Calculated properties

vanadium disilicide in No. 180, N(i); RPBE + defect scattering theory (remark: not checked against measurements; only the initial slope, as a whole at.% may add far less); direction-averaged residual resistivity per atomic percent in the dilute limit 51.0 μΩ cm per at.%
gas-phase dissociation AsH(vinyl) → As(vinyl) + H; r2SCAN-D4//ωB97X-D3(BJ) (remark: not checked against measurements); bond cleavage energy at 0 K 2.90 eV
AlMe2Cl adsorbed on a free monolayer of h-BN, non-dissociative adsorption, θ = 0.74 nm⁻²; r2SCAN+rVV10 (remark: not checked against measurements); energy of adsorption from one-half of an isolated [(CH3)2AlCl]2 molecule 0.11 eV
(101) surface of α-cristobalite SiO2 with a single-silanol density of 4.9 nm⁻², O atom (in C6H20Hf2N3O3; bonded to H and Hf; accepting an H bond from O) of the adsorbed product of the step Hf-O-H* + Hf(NMe2)4 → Hf-O-Hf(NMe2)3* + HNMe2 (earlier: HfCl4 binds at O-H and loses Cl as HCl, then H2O replaces the grafted group's Cl with OH, releasing HCl (three times)), surface concentration Γ = 0.61 nm⁻²; PBEsol ΔSCF on r2SCAN+rVV10 geometries (remark: not checked against measurements; the product may have lower forms); O 1s CLS relative to O coordinated to 2 H in an isolated H2O molecule -1.98 eV
RuO(acac)(ads) → RuO(ads) + acac(ads) on Ru(10-15), acac: acetylacetonate; rev-vdW-DF2 (remark: this method missed its lab check); activation energy from the adsorbed reactant 0.93 eV
diffusion of the Al self-interstitial along the metastable form of the Σ5 (310)[001] symmetric tilt grain boundary in θ-CuAl2; PBEsol (remark: not checked against measurements; metastable, as the host can rebuild around the defect; the defect's lowest form includes an antisite, and might come apart); energy barrier to migration along [001] 0.66 eV
H2PO4⁻-promoted Si–O bond hydrolysis of the SiO2 cluster model Si(OH)2F-OSi(OH)3 in water, explicit solvation by 3 further H2O, 1 mol dm⁻³ etchant, by an associative mechanism; ωB97M-V/SMD//B3LYP-D4 (remark: this method missed its lab check); electronic energy of INT3 (adduct) relative to the separated reactants -42.2 kJ/mol; electronic energy of the fourth transition structure (breaking of the Si–O bond) measured from the reactants at infinite separation -40.5 kJ/mol; relative electronic energy of the product complex (separated reactants set to zero) -66.4 kJ/mol
amorphous InGaZnO4 of low density (4.75 g/cm³), In atom (bonded to 6 O at 2.10 to 2.25 Å), defect-free, quenched sample 6; r2SCAN (remark: such values missed their lab check, which had only other elements; a learned potential made the glass); ¹¹⁵In C_Q -159 MHz; EFG asymmetry parameter η 0.28
F-exchanged Si(100)-(2×1):H (one H per dimer atom) with 3.4 H per nm² converted to F, 1.18 nm² surface cell; r2SCAN+rVV10; avg. Bader partial charge prior to modification, surface Si binding 1 added F 0.68 e; ⟨q_Bader⟩ after modification, surface Si coordinated by 1 added F 0.83 e; mean Si–Si back-bond length before modification, for back bonds that stay intact, surface Si bonded to 1 of the added F 2.373 Å; final mean length of surviving Si–Si back bonds at surface Si coordinated by 1 added F 2.375 Å
the gas-phase dissociation C2H⁺ → CH + C⁺, parent molecule: ethynyl radical; ωB97M-V//ωB97X-D3(BJ) (remark: not checked against measurements); reaction energy for dissociation at 0 K 7.33 eV
surface-hydroxylated α-Al2O3(0001) with bridge-bonded OH at an areal density of 15.3 nm⁻², band of the bend of OH bonded to two Al (mixed with the bend of OH bonded to two Al and Hf; the higher in wavenumber of 2 such; 5 modes per cell) at the reacting site after the step O-H* + HfI4 → O-HfI3* + HI, cell area 1.4 nm²; PBEsol (remark: not checked against measurements; the product may have lower forms); I_IR per cell (E ⊥ surface) 28 km/mol
the Σ33 (714)[11-2] symmetric tilt grain boundary in bcc Nb; PBEsol + Landauer transport (remark: the same calculation in r2SCAN missed its lab check); ASR (area-specific resistance) 0.576 fΩ m²; mean electron reflection probability 52.3 %; specific Landauer conductance (per unit area) 0.9093 ×10¹⁵ S/m²
lone Fe atom on a substrate-free pristine GaSe single layer; RPBE on r2SCAN+rVV10 geometries (remark: not checked against measurements); through-sheet diffusion barrier from the deepest site 2.21 eV
the gas-phase reaction Al(CH3CH(CH3)O)(CH3)2 + cyclo[OSiH2OSiH2OSiH2OSiH2] → Al(OSiH2OSiH2OSiH2OSiH2CH3)(CH3CH(CH3)O)(CH3), second reactant: a molecular model of a siloxane ring of four Si; surface modeled: silica; ωB97X-D3(BJ); activation entropy ΔS‡ at 298 K and 1 bar for the singlet pathway from isolated reactants -251.1 J/(mol K); ZPE(TS) − ΣZPE(isolated reactants) for the singlet path 11.0 kJ/mol
the reaction CH3C(CH2)CH2* → tmm* + H* on N-terminated ε-TaN(10-11), tmm: trimethylenemethane; harmonic transition-state theory on rev-vdW-DF2 (remark: this method missed its lab check on barriers); log10 k_f(200 °C) in s⁻¹ 7.3; log10 k_f(300 °C) in s⁻¹ 8.3; log10 k_f(400 °C) in s⁻¹ 9.1; base-10 logarithm of the per-site reverse rate constant in s⁻¹ at 300 °C and unit coverages 0.6
oxygen vacancy (V_O) in amorphous gallium zinc oxide with Ga:Zn = 5:1, realization no. 3 of the 174-atom cell; DD-PBE0 (remark: a learned potential made the glass; not checked against measurements; corrected for the glass's own relaxation); +2/0 transition level depth below the conduction band edge, from the global-minimum site of each charge state 0.78 eV
bare W(110), full inhibitor layer of 1,3-dimethylimidazol-2-ylidene (bound by IMe → C5H7N2* + ½ H2), 1.48 nm² cell, 3.4 molecules per nm²; optB88-vdW//r2SCAN+rVV10 (remark: r2SCAN+rVV10 missed its lab check on layers' densities and losses; the full layer is bonded otherwise than a lone molecule); mean energy of reaction per molecule -2.30 eV; reaction energy of re-inserting the least stable molecule into the layer -1.79 eV
splitting of a free MnS2 molecule into neutral MnS and S fragments; B2GP-PLYP-D3(BJ)//ωB97X-D3(BJ) (remark: not checked against measurements); bond cleavage energy at 0 K 2.87 eV
the reaction Ir(acac)* → Ir* + acac* on Ir(211), acac: acetylacetonate; harmonic transition-state theory on RPBE//rev-vdW-DF2 (remark: the saddle is mainly another motion than the bond's breaking); log10 k_f(200 °C) in s⁻¹ 7.0; log10 k_f(300 °C) in s⁻¹ 8.1; log10 k_f(400 °C) in s⁻¹ 8.8; base-10 logarithm of the per-site reverse rate constant in s⁻¹ at 300 °C and unit coverages 6.0
SiCl3I* → SiCl2I* + Cl* on the Si-terminated TaSi2(10-12) surface; r2SCAN+rVV10//rev-vdW-DF2 (remark: not checked against measurements); surface reaction energy ΔE, each adsorbate in its own cell -1.31 eV
amorphous HfO2/amorphous SiO2 heterostructure, O atom (bonded to 1 Si at 1.62 Å and 2 Hf at 2.13 to 2.32 Å; 2.4 Å from the defect's centre; 1.0 Å into the amorphous HfO2 from the interface) at an O vacancy (charge 0; 2.7 Å into the amorphous HfO2 from the interface) in a stack; r2SCAN ΔSCF on HSE06 geometries (remark: atoms' shifts narrowly missed their lab check; one small model of the interface); O 1s XPS peak shift toward higher binding energy from the average position inside the amorphous HfO2 before the defect is introduced 0.82 eV
hydroxylated monoclinic HfO2(-111), with 2.3 terminal OH and 2.3 bridging OH per nm², band of the bend of OH bonded to Hf (mixed with the bend of OH bonded to two Hf; the lower in wavenumber of 2 such; one mode per cell) at the reacting site after the step O-H* + HfI4 → O-HfI3* + HI, 1.3 nm² cell; r2SCAN+rVV10 (remark: not checked against measurements; the product may have lower forms); I_IR per cell (E ⊥ surface) 3.5 km/mol
NiAl in Pm-3m, in compression along [111], other stresses relaxed; r2SCAN; length of the most stretched Ni–Al bond at 0% compressive strain 2.477 Å; length of the most stretched Ni–Al bond at 0.8% compressive strain 2.479 Å; length of the most stretched Ni–Al bond at 2% compressive strain 2.481 Å; length of the most stretched Ni–Al bond at 4% compressive strain 2.484 Å; length of the most stretched Ni–Al bond at 6% compressive strain 2.488 Å; length of the most stretched Ni–Al bond at 8% compressive strain 2.492 Å
CoSi(100) slab with one Cu atom substituted at the Co site 0.1 Å below its Co/Si-terminated surface; r2SCAN+rVV10 on rescaled rev-vdW-DF2 geometries (remark: the same calculation in rev-vdW-DF2 missed its lab check on pure metals; the slab may have a lower magnetic state; the clean slab may be magnetic); substitution energy of Cu for Co relative to solid Cu and ferromagnetic bulk Co 0.14 eV